reactant complex of the gas-phase oxidative addition Rh(acac) + Cl2 → Rh(acac)Cl2, triplet; acac: acetylacetonate by ωB97X-D3(BJ) => Cl-Cl distance (bond that the reaction breaks) 2.04 Å, Cl-Cl Mayer bond order (bond that the reaction breaks) 0.95, Rh-Cl distance (shorter bond that the reaction forms) 2.29 Å, Rh-Cl Mayer bond order (shorter bond that the reaction forms) 0.62, Rh-Cl distance (longer bond that the reaction forms) 3.59 Å, Rh-Cl Mayer bond order (longer bond that the reaction forms) 0.13